formula, symmetry, measured, theory, result
H2Zn2O3, P-3m1, -, r2SCAN+D3(BJ), formation energy -1.32 eV/atom
HZnOF, Pmn21, "HZnOF (Pna21): optical gap = 3.6 eV (298 K, direct transition assumed in Tauc analysis, UV-Vis Tauc plot)", GW (G0W0 from r2SCAN), computed bandgap 5.70 eV